Calculated properties

PET-OMat-S (machine-learned potential) run on PbCdSeTe (R3m) (remark: without LO-TO splitting) finished: highest optical phonon frequency at Γ = 126 1/cm
DFT-PBE run on Sc2InAlN4 (Cm) finished: calculated electronic band gap = 1.31 eV